Relaxed structures from a DFT study of interstitial C near the interface of Al2O3 on 4H-SiC(0001)

They can include metastable forms and reference structures, such as a clean host or a free molecule. Learned potentials proposed many of the starting structures, and made any amorphous part.

A periodic cell (Al50C76H4O81Si75, charge +1, net moment 1 μB), relaxed in r2SCAN:
286
Lattice="11.0974 0 0 -0.4268 11.0892 0 0.2194 0.2714 24.2736" pbc="T T T"
C 8.168 0.776 0.127
C 10.316 3.061 0.21
C 7.304 3.729 0.21
C 4.268 4.42 0.173
C 6.476 6.637 0.218
C 0.431 8.186 0.205
C 5.579 9.61 0.177
C 0.051 0.068 0.294
C 5.163 1.496 0.312
C 3.424 7.494 0.271
C 8.671 8.893 0.252
C 2.58 10.454 0.286
C 2.198 2.317 0.38
C 1.284 5.22 0.375
C 9.449 5.958 0.417
Si 6.473 0.245 0.805
Si 8.596 2.502 0.789
Si 5.595 3.25 0.836
Si 4.73 6.17 0.761
Si 6.883 8.38 0.787
Si 0.444 1.82 0.882
Si 7.72 5.43 0.9
Si 1.697 6.996 0.865
Si 3.915 9.186 0.899
Si 0.864 9.875 0.885
Si 8.991 10.66 0.852
Si 3.48 1.052 0.981
Si 2.625 4.035 1.004
Si 10.695 4.72 1.046
Si 9.905 7.677 0.982
C 6.455 0.275 2.722
C 8.586 2.5 2.72
C 5.588 3.247 2.743
C 4.723 6.203 2.7
C 6.893 8.416 2.708
C 9.01 10.644 2.749
C 3.458 1.037 2.823
C 0.475 1.781 2.775
C 2.603 4.004 2.846
C 7.719 5.45 2.784
C 1.739 6.946 2.771
C 9.868 7.683 2.835
C 3.878 9.182 2.772
C 0.902 9.901 2.774
C 10.704 4.719 2.876
Si 1.74 0.535 3.412
Si 9.853 1.28 3.388
Si 6.877 2.006 3.359
Si 3.898 2.767 3.43
Si 8.982 4.212 3.426
Si 6.003 4.974 3.382
Si 3.033 5.738 3.411
Si 8.146 7.181 3.401
Si 5.172 7.925 3.353
Si 2.174 8.669 3.408
Si 10.285 9.417 3.412
Si 7.302 10.139 3.371
Si 4.329 10.888 3.408
Si 0.895 3.489 3.456
Si 0.047 6.456 3.454
C 1.742 0.532 5.3
C 9.852 1.277 5.288
C 6.864 2.007 5.27
C 3.884 2.754 5.313
C 0.894 3.485 5.33
C 8.989 4.221 5.313
C 6.002 4.973 5.282
C 3.028 5.719 5.304
C 0.042 6.448 5.33
C 8.141 7.186 5.295
C 5.16 7.924 5.265
C 2.173 8.664 5.302
C 10.282 9.414 5.299
C 7.293 10.138 5.273
C 4.309 10.883 5.295
Si 6.443 0.28 5.906
Si 3.452 1.024 5.919
Si 0.462 1.758 5.929
Si 8.562 2.498 5.919
Si 5.595 3.247 5.913
Si 2.603 3.989 5.933
Si 10.703 4.718 5.936
Si 7.71 5.461 5.917
Si 4.733 6.206 5.919
Si 1.749 6.941 5.939
Si 9.85 7.685 5.919
Si 6.86 8.418 5.911
Si 3.883 9.155 5.917
Si 0.892 9.895 5.924
Si 8.996 10.64 5.909
C 6.429 0.275 7.795
C 3.446 1.022 7.803
C 0.461 1.752 7.813
C 8.554 2.495 7.812
C 5.591 3.248 7.803
C 2.597 3.982 7.82
C 10.7 4.714 7.819
C 7.715 5.463 7.803
C 4.729 6.203 7.812
C 1.744 6.929 7.825
C 9.848 7.684 7.799
C 6.851 8.416 7.804
C 3.874 9.154 7.816
C 0.89 9.885 7.81
C 8.991 10.636 7.795
Si 8.126 0.762 8.428
Si 5.157 1.519 8.415
Si 2.171 2.254 8.437
Si 10.268 2.98 8.426
Si 7.29 3.75 8.447
Si 4.307 4.475 8.437
Si 9.422 5.961 8.43
Si 6.438 6.687 8.445
Si 0.459 8.158 8.438
Si 8.559 8.91 8.424
Si 2.591 10.39 8.444
Si 10.703 11.11 8.429
Si 1.31 5.204 8.454
Si 3.449 7.43 8.454
Si 5.577 9.645 8.456
C 8.105 0.747 10.328
C 5.151 1.527 10.287
C 2.17 2.256 10.347
C 10.252 2.963 10.306
C 4.299 4.466 10.338
C 9.432 5.973 10.308
C 6.44 6.678 10.336
C 0.465 8.144 10.335
C 8.551 8.908 10.303
C 10.699 11.092 10.321
C 7.294 3.761 10.373
C 1.299 5.186 10.362
C 3.436 7.426 10.359
C 5.564 9.642 10.378
C 2.584 10.397 10.351
Si 3.457 1.038 10.936
Si 0.449 1.738 10.898
Si 8.543 2.467 10.873
Si 5.583 3.24 10.928
Si 2.59 3.98 10.941
Si 10.664 4.698 10.941
Si 4.736 6.195 10.949
Si 9.845 7.698 10.915
Si 0.882 9.863 10.945
Si 8.976 10.616 10.912
Si 6.388 0.288 10.968
Si 7.756 5.502 10.995
Si 1.73 6.899 10.962
Si 6.85 8.4 10.976
Si 3.854 9.15 10.968
H 0.459 1.69 12.378
H 4.715 6.167 12.443
O 8.435 2.366 12.535
O 10.522 4.626 12.526
O 6.19 0.416 12.619
O 3.584 1.121 12.61
O 5.551 3.142 12.602
O 2.708 3.985 12.62
O 7.967 5.651 12.648
O 1.796 6.863 12.627
O 9.735 7.866 12.589
O 6.914 8.259 12.583
O 3.737 9.263 12.623
O 0.844 9.666 12.6
O 9.048 10.64 12.564
Al 8.137 7.329 13.399
Al 4.229 10.865 13.516
Al 6.852 2.184 13.641
Al 3.92 2.823 13.555
Al 9.279 4.048 13.628
Al 2.023 8.474 13.667
Al 10.186 9.365 13.664
Al 9.539 1.004 13.752
Al 2.485 5.382 13.933
O 10.274 2.591 14.164
O 7.687 3.603 14.54
O 10.392 11.031 14.469
O 7.936 0.932 14.583
O 5.041 1.77 14.594
O 2.703 10.15 14.604
O 3.822 4.261 14.732
O 2.829 7.061 14.723
O 8.634 8.463 14.731
O 1.969 1.669 14.819
O 0.468 8.774 14.783
O 1.134 4.579 14.939
Al 1.055 11.031 14.862
O 9.563 5.293 15.002
Al 0.667 2.809 15.053
O 6.847 6.256 15.074
O 5.194 10.338 15.105
C 5.618 6.205 15.255
Al 7.882 4.801 15.816
Al 6.612 11.191 15.783
Al 0.011 5.523 15.977
Al 3.831 9.619 16.05
Al 4.689 1.457 16.277
Al 4.562 4.559 16.335
Al 8.261 8.663 16.416
Al 2.823 7.158 16.477
O 0.909 6.908 16.61
Al 0.427 8.661 16.626
O 0.624 10.701 16.63
O 10.965 2.391 16.651
O 6.383 4.22 16.827
O 4.549 8.033 16.831
O 2.326 8.88 16.849
O 6.356 1.348 16.903
O 7.426 10.148 16.944
O 3.486 11.136 16.998
O 4.096 2.876 17.149
O 9.79 8.649 17.208
O 8.968 5.061 17.302
O 3.255 5.571 17.26
O 7.36 7.468 17.539
Al 0.277 0.962 17.588
O 0.361 4.712 17.63
Al 6.852 2.807 17.828
Al 10.088 3.56 17.795
Al 1.964 10.48 17.866
O 8.569 2.621 18.112
Al 5.667 7.809 18.183
Al 8.671 6.471 18.336
O 1.899 1.147 18.371
Al 1.894 5.19 18.402
Al 3.319 2.192 18.584
O 0.637 9.098 18.646
O 9.722 11.239 18.601
Al 7.143 10.369 18.74
O 5.585 9.507 18.875
Al 9.964 9.144 19.041
O 2.402 3.599 19.225
O 10.671 2.625 19.26
Al 9.195 1.48 19.438
O 6.163 3.453 19.423
O 9.834 7.258 19.386
O 2.739 10.024 19.352
O 7.396 0.862 19.547
O 4.632 1.217 19.473
O 5.42 6.491 19.482
O 8.199 9.297 19.601
O 8.14 5.524 19.725
O 1.711 6.458 19.675
Al 4.342 10.495 19.676
Al 1.826 8.428 19.831
Al 6.49 5.119 19.948
Al 1.051 2.855 20.132
Al 5.873 2.079 20.541
O 3.425 8.148 20.591
Al 9.451 6.295 20.904
O 10.215 9.711 20.936
O 1.525 1.367 21.041
Al 4.455 6.901 21.053
O 9.626 1.175 21.227
O 0.689 4.199 21.186
Al 1.518 5.828 21.421
Al 8.526 9.182 21.415
O 4.54 10.349 21.437
Al 11.165 0.272 21.494
O 1.387 9.079 21.515
O 4.4 2.559 21.625
O 3.443 5.48 21.585
O 11.029 6.851 21.719
O 8.294 7.393 21.693
O 7.197 2.335 21.821
O 6.465 5.157 21.774
O 5.754 7.888 21.845
O 9.254 4.691 21.992
Al 3.046 9.338 22.039
O 7.281 10.365 21.954
Al 2.965 1.435 22.151
Al 8.263 0.944 22.401
Al 7.667 3.961 22.526
Al 0.017 8.516 22.537
Al 5.768 9.602 22.491
Al 3.913 4.075 22.628
Al 6.901 6.789 22.57
Al 10.849 4.21 22.73
O 2.764 10.953 23.033
O 0.413 0.332 23.142
O 3.532 8.035 23.114
O 9.375 9.142 23.108
O 2.577 2.823 23.176
O 1.238 5.264 23.214
H 5.356 1.755 23.492
H 9.716 6.278 23.603

A periodic cell (Al50C76H4O81Si75, charge -1, net moment 1 μB), relaxed in r2SCAN:
286
Lattice="11.0974 0 0 -0.4268 11.0892 0 0.2194 0.2714 24.2736" pbc="T T T"
C 8.162 0.774 0.129
C 10.318 3.052 0.205
C 7.308 3.728 0.203
C 4.272 4.415 0.165
C 6.469 6.636 0.225
C 0.425 8.185 0.204
C 5.566 9.607 0.181
C 0.045 0.066 0.302
C 5.163 1.496 0.311
C 3.417 7.493 0.276
C 8.662 8.892 0.273
C 2.576 10.453 0.281
C 2.204 2.311 0.37
C 1.283 5.207 0.358
C 9.449 5.959 0.415
Si 6.471 0.244 0.801
Si 8.598 2.501 0.78
Si 5.6 3.252 0.829
Si 4.727 6.168 0.758
Si 6.875 8.381 0.788
Si 0.45 1.818 0.878
Si 7.721 5.431 0.891
Si 1.691 6.992 0.852
Si 3.908 9.188 0.9
Si 0.862 9.875 0.881
Si 8.986 10.663 0.857
Si 3.481 1.051 0.977
Si 2.63 4.032 0.989
Si 10.695 4.717 1.028
Si 9.904 7.678 0.983
C 6.46 0.285 2.72
C 8.596 2.511 2.714
C 5.596 3.258 2.739
C 4.728 6.213 2.699
C 6.897 8.428 2.708
C 3.467 1.046 2.821
C 0.488 1.792 2.773
C 2.614 4.011 2.837
C 7.726 5.46 2.777
C 1.744 6.953 2.763
C 9.877 7.693 2.836
C 3.881 9.193 2.774
C 0.91 9.912 2.772
C 9.018 10.656 2.753
C 10.714 4.728 2.863
Si 1.752 0.547 3.414
Si 9.865 1.295 3.384
Si 6.887 2.021 3.352
Si 3.908 2.777 3.428
Si 0.906 3.501 3.449
Si 8.993 4.226 3.416
Si 6.012 4.986 3.376
Si 3.04 5.748 3.404
Si 0.056 6.464 3.447
Si 8.155 7.193 3.393
Si 5.176 7.938 3.351
Si 2.18 8.679 3.405
Si 10.297 9.43 3.411
Si 7.311 10.154 3.368
Si 4.336 10.9 3.408
C 1.761 0.553 5.304
C 9.871 1.303 5.28
C 6.883 2.034 5.259
C 3.901 2.774 5.314
C 0.912 3.508 5.324
C 9.008 4.248 5.3
C 6.017 4.996 5.275
C 3.042 5.741 5.295
C 0.059 6.468 5.322
C 8.159 7.209 5.282
C 5.172 7.949 5.261
C 2.186 8.684 5.298
C 10.304 9.437 5.297
C 7.311 10.164 5.264
C 4.325 10.906 5.294
Si 6.461 0.311 5.897
Si 3.47 1.044 5.934
Si 0.48 1.783 5.931
Si 8.583 2.528 5.909
Si 5.613 3.271 5.913
Si 2.62 4.014 5.932
Si 10.721 4.742 5.934
Si 7.728 5.486 5.906
Si 4.747 6.23 5.912
Si 1.764 6.963 5.938
Si 9.869 7.708 5.912
Si 6.88 8.442 5.893
Si 3.892 9.181 5.918
Si 0.915 9.919 5.936
Si 9.018 10.666 5.901
C 6.458 0.318 7.774
C 3.471 1.052 7.821
C 0.487 1.787 7.808
C 8.585 2.54 7.789
C 5.619 3.282 7.799
C 2.622 4.019 7.811
C 10.724 4.748 7.813
C 7.739 5.5 7.785
C 4.748 6.236 7.799
C 1.764 6.962 7.817
C 9.873 7.717 7.785
C 6.882 8.45 7.772
C 3.888 9.191 7.814
C 0.925 9.918 7.825
C 9.024 10.674 7.78
Si 8.163 0.813 8.404
Si 5.185 1.555 8.429
Si 2.196 2.297 8.447
Si 10.294 3.016 8.43
Si 7.324 3.791 8.443
Si 4.333 4.508 8.438
Si 9.444 5.998 8.426
Si 6.459 6.725 8.417
Si 0.482 8.19 8.446
Si 8.591 8.95 8.4
Si 5.605 9.682 8.407
Si 10.738 11.146 8.438
Si 1.335 5.24 8.459
Si 3.466 7.464 8.454
Si 2.62 10.429 8.502
C 8.158 0.821 10.277
C 5.198 1.572 10.302
C 2.201 2.317 10.325
C 10.285 3.009 10.309
C 4.34 4.507 10.33
C 9.452 6.019 10.292
C 6.461 6.736 10.299
C 3.454 7.466 10.346
C 0.48 8.178 10.33
C 8.59 8.963 10.277
C 5.609 9.684 10.284
C 10.744 11.133 10.323
C 7.342 3.825 10.354
C 1.327 5.234 10.361
C 2.623 10.446 10.455
Si 6.457 0.331 10.889
Si 0.499 1.788 10.897
Si 8.574 2.531 10.902
Si 5.649 3.291 10.923
Si 10.686 4.75 10.934
Si 4.76 6.241 10.936
Si 9.856 7.731 10.933
Si 6.894 8.451 10.853
Si 9.01 10.69 10.892
Si 3.498 1.143 11.041
Si 2.627 4.034 10.964
Si 7.774 5.579 11.004
Si 1.748 6.948 10.978
Si 3.921 9.181 10.979
Si 0.896 9.878 11.001
H 0.525 1.742 12.37
H 4.777 6.228 12.422
O 6.444 0.227 12.521
O 10.521 4.712 12.514
O 6.87 8.46 12.535
O 9.04 10.746 12.525
O 3.555 1.502 12.609
O 8.471 2.448 12.561
O 5.703 3.251 12.579
O 2.777 4.128 12.625
O 7.875 5.858 12.611
O 1.781 6.908 12.634
O 9.673 7.902 12.574
O 4.149 9.118 12.6
O 0.756 9.584 12.623
Al 5.709 9.706 13.165
Al 4.12 2.929 13.549
Al 8.113 7.436 13.56
Al 9.586 1.046 13.746
Al 9.435 4.077 13.725
Al 10.139 9.4 13.696
Al 6.944 2.429 13.824
Al 1.728 8.351 13.841
Al 2.527 5.372 13.991
O 10.387 2.605 14.13
O 10.483 11.078 14.392
O 7.8 3.841 14.572
O 8.665 8.903 14.595
O 2.368 9.896 14.632
O 8.037 1.113 14.665
O 5.314 2.128 14.686
O 3.942 4.407 14.723
O 2.728 7.014 14.803
O 0.206 8.475 14.831
O 6.236 9.72 14.837
Al 1.07 11.099 14.938
O 1.993 1.677 15.023
O 1.237 4.527 15.02
O 9.78 5.264 15.049
Al 0.694 2.795 15.149
O 7.583 6.836 15.214
C 5.139 10.4 15.454
Al 7.949 5.178 15.746
Al 7.271 0.183 15.919
Al 0.109 5.472 16.05
Al 3.523 9.608 16.005
Al 4.91 1.223 16.166
Al 8.061 8.433 16.212
Al 4.469 4.331 16.402
Al 2.795 7.086 16.575
O 10.836 2.36 16.664
Al 0.279 8.53 16.654
O 0.457 10.631 16.651
O 6.273 4.439 16.768
O 0.938 6.826 16.775
O 4.398 7.862 16.921
O 2.19 8.829 16.939
O 6.504 1.457 17.009
O 7.545 10.106 17.032
O 3.275 11.193 17.003
O 4.149 2.701 17.073
O 9.611 8.322 17.212
O 8.938 5.127 17.319
O 3.235 5.422 17.263
Al 0.144 0.923 17.599
Al 6.839 3.021 17.743
O 0.36 4.621 17.68
O 7.23 7.472 17.694
Al 10.016 3.575 17.826
Al 1.806 10.419 17.897
O 8.504 2.706 18.233
Al 5.567 7.757 18.205
Al 8.68 6.598 18.316
O 1.744 1.089 18.421
Al 3.293 1.991 18.423
Al 1.906 5.083 18.426
O 9.615 11.198 18.638
O 0.514 9.075 18.673
Al 7.108 10.307 18.755
O 5.524 9.474 18.882
Al 9.854 9.104 19.055
O 2.437 3.467 19.16
O 10.637 2.571 19.27
O 6.14 3.478 19.396
O 2.653 9.987 19.365
O 4.592 1.152 19.46
Al 9.124 1.475 19.471
O 5.347 6.447 19.535
O 9.831 7.273 19.48
O 7.353 0.802 19.644
O 8.131 5.57 19.727
O 1.702 6.386 19.678
O 8.14 9.263 19.688
Al 4.277 10.445 19.653
Al 1.759 8.385 19.826
Al 6.488 5.134 19.939
Al 1.076 2.748 20.058
Al 5.911 2.021 20.437
O 3.364 8.107 20.602
Al 9.422 6.272 20.917
O 10.184 9.691 20.988
O 1.526 1.309 21.059
Al 4.418 6.873 21.053
O 0.734 4.107 21.164
O 9.611 1.161 21.257
Al 1.512 5.766 21.41
O 4.497 10.305 21.426
Al 11.148 0.251 21.508
O 1.353 9.057 21.521
Al 8.499 9.16 21.46
O 4.432 2.52 21.612
O 3.43 5.447 21.605
O 11.029 6.802 21.746
O 7.193 2.329 21.81
O 6.466 5.138 21.784
O 8.294 7.367 21.766
O 5.722 7.862 21.858
O 9.267 4.648 21.985
Al 3.012 9.312 22.023
O 7.256 10.34 22.012
Al 2.998 1.411 22.113
Al 8.234 0.93 22.394
Al 7.666 3.941 22.506
Al -0.012 8.491 22.523
Al 5.728 9.58 22.486
Al 3.942 4.033 22.602
Al 6.873 6.766 22.574
Al 10.865 4.142 22.691
O 2.758 10.936 23.036
O 3.521 8.04 23.124
O 9.365 9.139 23.14
O 0.4 0.339 23.157
O 2.611 2.788 23.172
O 1.237 5.211 23.206
H 5.358 1.758 23.491
H 9.724 6.273 23.601

A periodic cell (Al50C76H4O81Si75, charge -2), relaxed in r2SCAN:
286
Lattice="11.0974 0 0 -0.4268 11.0892 0 0.2194 0.2714 24.2736" pbc="T T T"
C 8.182 0.766 0.124
C 10.34 3.043 0.214
C 7.333 3.715 0.222
C 4.294 4.406 0.165
C 6.493 6.626 0.232
C 0.445 8.18 0.185
C 5.584 9.603 0.181
C 0.062 0.06 0.295
C 5.181 1.492 0.311
C 3.435 7.485 0.29
C 8.678 8.884 0.263
C 2.594 10.445 0.276
C 2.225 2.301 0.364
C 1.303 5.2 0.356
C 9.466 5.953 0.413
Si 6.488 0.24 0.795
Si 8.619 2.49 0.787
Si 5.619 3.247 0.833
Si 4.747 6.162 0.757
Si 1.705 6.988 0.85
Si 6.891 8.375 0.784
Si 9.003 10.656 0.85
Si 0.469 1.81 0.877
Si 7.74 5.424 0.897
Si 3.924 9.184 0.899
Si 0.878 9.868 0.87
Si 3.497 1.044 0.973
Si 2.648 4.027 0.983
Si 10.711 4.712 1.024
Si 9.921 7.675 0.968
C 6.468 0.29 2.716
C 8.606 2.512 2.719
C 5.604 3.262 2.741
C 4.736 6.216 2.698
C 6.904 8.431 2.706
C 9.026 10.659 2.748
C 3.474 1.049 2.817
C 0.497 1.794 2.772
C 2.621 4.014 2.832
C 7.736 5.463 2.78
C 1.747 6.956 2.761
C 9.884 7.697 2.826
C 3.889 9.197 2.772
C 0.915 9.915 2.765
C 10.721 4.732 2.861
Si 5.182 7.943 3.348
Si 1.758 0.55 3.408
Si 9.873 1.297 3.382
Si 6.894 2.026 3.351
Si 3.914 2.783 3.425
Si 0.912 3.507 3.446
Si 9.001 4.231 3.417
Si 6.018 4.992 3.376
Si 3.045 5.753 3.4
Si 0.059 6.471 3.444
Si 8.161 7.2 3.389
Si 2.184 8.684 3.399
Si 10.302 9.433 3.404
Si 7.317 10.159 3.362
Si 4.343 10.905 3.404
C 1.757 0.566 5.296
C 9.868 1.314 5.277
C 6.88 2.049 5.255
C 3.897 2.788 5.308
C 0.908 3.524 5.32
C 9.005 4.264 5.3
C 6.014 5.011 5.272
C 3.037 5.755 5.291
C 0.051 6.484 5.319
C 8.154 7.224 5.278
C 5.169 7.963 5.257
C 2.181 8.698 5.291
C 10.299 9.45 5.29
C 7.308 10.178 5.258
C 4.322 10.921 5.287
Si 6.457 0.327 5.89
Si 3.464 1.06 5.926
Si 0.476 1.798 5.925
Si 8.579 2.544 5.905
Si 5.609 3.288 5.909
Si 2.615 4.03 5.928
Si 10.715 4.759 5.934
Si 7.722 5.505 5.908
Si 4.742 6.247 5.91
Si 1.757 6.979 5.933
Si 9.86 7.725 5.912
Si 6.874 8.459 5.891
Si 3.887 9.197 5.912
Si 0.909 9.933 5.929
Si 9.012 10.678 5.898
C 6.445 0.343 7.761
C 3.456 1.076 7.807
C 0.474 1.811 7.798
C 8.573 2.565 7.782
C 5.607 3.308 7.79
C 2.608 4.045 7.805
C 10.709 4.775 7.811
C 7.721 5.53 7.787
C 4.734 6.262 7.793
C 1.746 6.987 7.81
C 9.851 7.743 7.785
C 6.864 8.476 7.767
C 3.873 9.216 7.803
C 0.907 9.94 7.812
C 9.008 10.693 7.774
Si 8.149 0.838 8.393
Si 5.17 1.581 8.414
Si 2.183 2.322 8.439
Si 10.282 3.043 8.424
Si 7.311 3.819 8.441
Si 4.319 4.536 8.434
Si 9.424 6.027 8.431
Si 6.439 6.762 8.427
Si 3.448 7.49 8.445
Si 0.458 8.215 8.443
Si 8.564 8.974 8.412
Si 5.588 9.71 8.403
Si 10.72 11.17 8.426
Si 1.32 5.266 8.457
Si 2.6 10.454 8.49
C 8.14 0.854 10.257
C 5.176 1.607 10.277
C 2.182 2.349 10.315
C 10.271 3.044 10.299
C 7.327 3.861 10.348
C 4.322 4.54 10.321
C 9.421 6.055 10.298
C 6.426 6.792 10.311
C 3.426 7.5 10.327
C 0.44 8.209 10.32
C 8.543 8.995 10.294
C 5.577 9.732 10.27
C 10.716 11.167 10.303
C 1.304 5.268 10.356
C 2.588 10.479 10.428
Si 6.437 0.372 10.876
Si 0.48 1.816 10.881
Si 8.562 2.561 10.888
Si 5.632 3.321 10.906
Si 10.66 4.787 10.93
Si 4.727 6.28 10.933
Si 6.832 8.517 10.922
Si 8.985 10.722 10.883
Si 3.48 1.169 11.016
Si 2.608 4.068 10.961
Si 7.734 5.629 11.008
Si 1.72 6.991 10.966
Si 9.813 7.769 10.951
Si 3.891 9.221 10.957
Si 0.86 9.91 10.988
H 0.507 1.761 12.354
H 4.73 6.264 12.418
O 6.438 0.326 12.499
O 8.491 2.446 12.54
O 10.479 4.757 12.508
O 9.028 10.778 12.512
O 3.551 1.515 12.585
O 5.709 3.27 12.552
O 2.763 4.152 12.613
O 7.791 5.945 12.603
O 1.748 6.968 12.609
O 9.595 7.944 12.593
O 6.758 8.575 12.606
O 4.088 9.172 12.561
O 0.683 9.62 12.595
Al 5.535 9.896 13.318
Al 4.157 2.913 13.528
Al 8.004 7.504 13.572
Al 9.602 1.082 13.717
Al 10.072 9.425 13.701
Al 6.974 2.407 13.786
Al 9.469 4.094 13.756
Al 1.712 8.359 13.817
Al 2.568 5.339 14.033
O 10.419 2.626 14.118
O 10.452 11.093 14.393
O 7.815 3.855 14.525
O 2.35 9.96 14.481
O 5.364 2.106 14.642
O 8.537 8.987 14.616
O 8.098 1.146 14.663
O 3.985 4.36 14.682
O 2.75 6.992 14.795
O 0.176 8.492 14.79
Al 1.047 11.108 14.882
O 2 1.673 14.99
O 1.241 4.519 15.002
O 9.801 5.253 15.088
Al 0.716 2.795 15.152
O 7.607 6.832 15.232
C 5.354 10.378 15.163
Al 7.934 5.154 15.749
Al 3.563 9.773 15.777
Al 6.922 11.234 15.88
O 5.131 9.025 15.968
Al 4.968 1.138 16.079
Al 0.146 5.472 16.059
Al 8.058 8.403 16.263
Al 4.47 4.259 16.377
Al 2.8 7.069 16.598
Al 0.317 8.542 16.606
O 0.493 10.606 16.607
O 10.886 2.334 16.668
O 6.291 4.378 16.732
O 2.274 8.871 16.733
O 0.949 6.846 16.762
O 3.315 11.194 16.948
O 6.533 1.372 16.98
O 4.225 2.628 17.045
O 7.594 10.079 17.023
O 3.108 5.205 17.089
O 9.652 8.342 17.186
O 8.902 5.064 17.325
Al 0.204 0.877 17.578
Al 6.851 2.952 17.709
O 0.346 4.624 17.686
O 4.056 7.39 17.724
O 7.255 7.42 17.736
Al 10.028 3.543 17.815
Al 1.893 10.347 17.815
O 8.53 2.636 18.191
Al 8.672 6.502 18.348
Al 5.587 7.707 18.303
O 1.797 1.015 18.401
Al 3.344 1.915 18.373
Al 1.944 5.011 18.396
O 0.595 9.002 18.609
O 9.681 11.172 18.632
Al 7.159 10.278 18.742
O 5.611 9.436 18.942
Al 9.916 9.033 18.998
O 2.47 3.396 19.135
O 10.659 2.562 19.277
O 2.735 9.897 19.284
O 6.194 3.419 19.389
O 4.632 1.097 19.453
Al 9.171 1.439 19.451
O 9.852 7.22 19.454
O 7.401 0.771 19.644
Al 4.329 10.389 19.643
O 1.75 6.316 19.666
O 5.523 6.391 19.684
O 8.217 9.249 19.669
O 8.226 5.453 19.768
Al 1.878 8.307 19.752
Al 1.112 2.707 20.047
Al 6.577 5.041 19.999
Al 5.958 1.965 20.421
O 3.418 8.055 20.645
Al 9.479 6.231 20.919
O 1.565 1.268 21.047
O 10.238 9.636 21.002
Al 4.481 6.823 21.067
O 9.652 1.113 21.243
O 0.79 4.06 21.173
Al 1.561 5.729 21.393
Al 8.535 9.13 21.438
O 4.515 10.28 21.43
O 1.401 9.031 21.468
Al 10.764 11.299 21.493
O 4.474 2.482 21.61
O 3.47 5.408 21.616
O -0.025 6.772 21.731
O 8.331 7.332 21.745
O 7.237 2.297 21.815
O 6.535 5.08 21.838
O 5.749 7.84 21.918
O 9.322 4.611 22.017
Al 3.041 9.269 22.015
O 7.287 10.309 22.003
Al 3.037 1.379 22.098
Al 8.275 0.896 22.38
Al 7.727 3.896 22.535
Al 0.027 8.48 22.47
Al 5.756 9.563 22.486
Al 3.983 3.997 22.599
Al 6.919 6.736 22.58
Al 10.919 4.105 22.694
O 2.776 10.911 23.035
O 3.522 8.019 23.147
O 9.379 9.12 23.134
O 0.414 0.345 23.151
O 2.646 2.757 23.166
O 1.267 5.191 23.206
H 5.375 1.758 23.491
H 9.74 6.259 23.599
